DFT results

Task: estimate the PBEsol result for the neutral V(Si) defect (site 3 of 4) in Si4C (#12) (30-atom cell, Si-rich).
Answer: E_f 0.38 eV

Q: What does HSE06 give for the neutral Rb(Tl) defect (site 1 of 2) in RbScTl2I6 (#146) (30-atom cell, from the pure elements) (remark: doubtful: it includes the strain energy of another functional's geometry)?
A: The E_f is -1.77 eV.

Task: estimate the HSE06 result for a neutral Cu interstitial in SnSi7 (P21/m) (32-atom cell, Si-rich) (remark: doubtful: it includes the strain energy of another functional's geometry).
Answer: E_f 1.52 eV

Q: What does r2SCAN+SOC give for the neutral V(Ti) defect in TiSi3TaC5 (#156) (40-atom cell, from the pure elements)?
A: The E_f is 6.06 eV.

Q: What does r2SCAN+D3(BJ)-ATM give for the neutral Se(i) defect in Cd3Zn2SSe4 (#8) (30-atom cell, from the pure elements)?
A: The E_f is 1.68 eV.

Task: estimate the SG4 result for the neutral Ir(In) defect in Ir7In (#225) (32-atom cell, In-rich) (remark: doubtful).
Answer: E_f -0.28 eV

Q: What does r2SCAN+D3(BJ)-ATM give for the neutral V(Mo) defect (next to 1 Al, 10 Mo and 3 Ti) in TiMo6Al (#12) (24-atom cell, from the pure elements)?
A: The E_f is 3.73 eV.

Task: estimate the LDA result for the neutral Sn(i) defect in Cd4Sn5GeO16 (#2) (26-atom cell, from the pure elements) (remark: doubtful: it includes the strain energy of another functional's geometry).
Answer: E_f -0.08 eV

Q: What does PBEsol give for the neutral Cu(i) defect in Ca2Pb (#62) (24-atom cell, Pb-rich)?
A: The E_f is 1.12 eV.

Task: estimate the r2SCAN result for the neutral H(i) defect in YAgPd6O8 (#200) (32-atom cell, from the pure elements).
Answer: E_f 0.65 eV

Q: What does PET-OMAD-S (machine-learned potential) give for the neutral V(Pt) defect (5-fold site) in Sr2Pt3InGe4 (#115) (30-atom cell, from the pure elements)?
A: The E_f is 2.15 eV.

Q: What does BLYP give for a neutral Al-on-In antisite (site 2 of 2) in InAl2N3 (R3) (24-atom cell, from the pure elements) (remark: doubtful: it includes the strain energy of another functional's geometry)?
A: The E_f is -4.42 eV.

Q: What does rMS-RPBEl give for a neutral F interstitial in In3Ga3Al2Sb8 (Cm) (48-atom cell, from the pure elements) (remark: doubtful: it includes the strain energy of another functional's geometry)?
A: The E_f is -1.93 eV.

Task: estimate the r2SCAN result for a neutral S vacancy (site 2 of 2) in SnSTe (R3m) (24-atom cell, from the pure elements).
Answer: E_f 1.28 eV

Q: What does PBEsol give for the neutral B(i) defect in MgB (#166) (52-atom cell, B-rich)?
A: The E_f is 1.94 eV.

Task: estimate the LDA result for the neutral V(In) defect (next to 2 In and 4 Sb) in In6AsSb5 (#99) (24-atom cell, from the pure elements) (remark: doubtful: it includes the strain energy of another functional's geometry).
Answer: E_f 0.35 eV

Q: What does LDA give for the neutral V(Sn) defect (site 5 of 5) in Sn5Ge2Si9 (#1) (32-atom cell, from the pure elements) (remark: doubtful: it includes the strain energy of another functional's geometry)?
A: The E_f is 1.28 eV.

Task: estimate the vdW-DF-C09 result for the neutral Se(i) defect in GeSb2Se4 (#160) (28-atom cell, from the pure elements) (remark: doubtful: it includes the strain energy of another functional's geometry).
Answer: E_f 1.85 eV

Task: estimate the LDA result for the neutral As(Ga) defect in GaAl3As3Sb (#25) (32-atom cell, from the pure elements) (remark: doubtful: it includes the strain energy of another functional's geometry).
Answer: E_f 1.81 eV

Task: estimate the TM result for a neutral Nb vacancy in NbAuAl (I4mm) (27-atom cell, from the pure elements) (remark: doubtful: it includes the strain energy of another functional's geometry).
Answer: E_f 2.00 eV

Task: estimate the PBEsol result for the neutral C(N) defect in TiNb3C2N2 (#139) (32-atom cell, from the pure elements).
Answer: E_f 1.25 eV

Q: What does PBEsol give for a neutral As-on-Rh antisite (12-fold site) in SrRh6As4 (P-6m2) (33-atom cell, from the pure elements)?
A: The E_f is 2.36 eV.

Task: estimate the rVV10 result for the neutral Te(Nb) defect in ZrNbTe4 (#12) (36-atom cell, from the pure elements).
Answer: E_f 1.86 eV

Task: estimate the PET-OMat-S (machine-learned potential) result for a neutral Zn vacancy in NiAu2Zn (P4/mmm) (32-atom cell, from the pure elements).
Answer: E_f 1.18 eV

Q: What does r2SCAN+rVV10 give for a neutral Si vacancy (site 1 of 2) in a sheet of SiAs2 (48-atom cell, As-rich) (remark: doubtful: it includes the strain energy of another functional's geometry)?
A: The E_f is 2.59 eV.

Q: What does MACE-MPA-0 (machine-learned potential) give for the neutral V(Pt) defect in SrPtO3 (#63) (30-atom cell, from the pure elements)?
A: The E_f is 2.90 eV.

Task: estimate the r2SCAN result for the neutral V(Y) defect (site 1 of 3) in Y5Pd4Ga (#123) (40-atom cell, from the pure elements).
Answer: E_f 2.40 eV

Task: estimate the HSE06 result for a neutral Cr vacancy (site 1 of 2) in Cr2WMoC4 (Pmm2) (32-atom cell, from the pure elements) (remark: doubtful: it includes the strain energy of another functional's geometry).
Answer: E_f 5.17 eV

Q: What does PBEsol give for a neutral Cu-on-Sn antisite (site 1 of 3) in Ca2AgCu3Sn4 (P-4m2) (30-atom cell, from the pure elements) (remark: doubtful)?
A: The E_f is 0.79 eV.

Q: What does PBEsol give for the neutral V(Li) defect in LiIr2AgO6 (#146) (40-atom cell, from the pure elements)?
A: The E_f is 3.66 eV.

Q: What does PBEsol give for the neutral O(i) defect in ScPt7 (#225) (32-atom cell, Pt-rich)?
A: The E_f is 1.00 eV.

Q: What does HSE06 give for the neutral V(Zn) defect in Ir2Zn2Ga (#127) (30-atom cell, from the pure elements) (remark: doubtful: it includes the strain energy of another functional's geometry)?
A: The E_f is 1.82 eV.